Computed values

r2SCAN shifted to the HSE06 gap predicts that Na2SrSn3O8 (space group R3m) has an absorption threshold for vertical transitions at α = 1 μm⁻¹ of 4.07 eV, a calculated onset–gap separation (E_onset − E_gap) of 0.52 eV, an absorption threshold for vertical transitions at α = 10 μm⁻¹ of 5.11 eV, an α at 589 nm (direct transitions only) of 0.00 per μm and an ideal solar conversion efficiency of a 0.5 micron thick PV cell without phonon-assisted absorption of 0.2 %.
r2SCAN predicts that KNa4CuO2Se (space group P4/mmm) has a number of 4p electrons per selenium atom in filled states of 5.3 and a normalized first moment of the occupied Se 4p projected density of states about the VBM of -1.23 eV.
r2SCAN gives TaCoRuSn (space group F-43m) a ΔHf of -0.3 eV atom⁻¹.
r2SCAN predicts that tetragonal Ca2Rh3IrP4 (space group #115) has a L* of 75, a CIELAB a* of 1, a b* (CIELAB color) of 8 and a metric chroma C*ab of 8.
r2SCAN+rVV10 gives monoclinic HgTeI (space group #12) a shortest Te–Te distance of 2.79 Å, a closest Hg–Te contact distance of 2.80 Å and a closest Hg–I contact distance of 2.84 Å.
r2SCAN gives orthorhombic Cu3NbSe2S2 (space group #35) an effective hole mass parallel to a of 0.85 m0, an effective mass of holes in the b direction of 0.91 m0 and an effective hole mass along the crystallographic c axis of 0.95 m0.
r2SCAN gives rhombohedral Co3FeS8 (space group #148) a total magnetic moment per atom of 0.2 μB/atom.
r2SCAN+rVV10 predicts that monoclinic CsCuInCl6 (space group #5) has a density of states effective mass for electrons of 6.6 m0, an effective density of states at the conduction band edge at room temperature of 4.3e+20 cm⁻³, a separation between the lowest conduction band and the next one of the same spin of 2.61 eV, an energy of the opposite-spin conduction band minimum above the CBM of 2.48 eV, a hole effective mass mh* of 27 m0 and a density-of-states mass md* for holes of 12 m0.
r2SCAN gives tetragonal Mg2Rh5Si2As (space group #127) a ΔHf of -0.7 eV atom⁻¹.
r2SCAN gives monoclinic La6Ir2O (space group #14) a second-order elastic constant C46 of 1.0 GPa.
r2SCAN gives LuOs2Si2 (space group I4/mmm) a Bader volume averaged over Lu sites of 14.1 Å^3, a Bader volume averaged over Os sites of 21.8 Å^3 and a Bader volume averaged over Si sites of 11.8 Å^3.
r2SCAN predicts that triclinic BaRuF6 (space group #2) has a Bader partial charge averaged over Ba sites of 1.79 e, a Bader partial charge averaged over Ru sites of 2.21 e and a Bader partial charge averaged over F sites of -0.67 e.